Simulation summary

crystal, space group, system, method, remark, formation energy [eV per atom]
WMoO6, Pm, -, LDA, doubtful: it includes the strain energy of another functional's geometry, -2.32
K₂MgH₂F₂, No. 139, -, SCAN, doubtful: it includes the strain energy of another functional's geometry, -1.87
LaIrGe₃, No. 107, -, PET-OMat-S (machine-learned potential), -, -0.72
NiTiCl₆, No. 146, "sheet, thickness 1 layer", PBE+D3(BJ), -, -1.24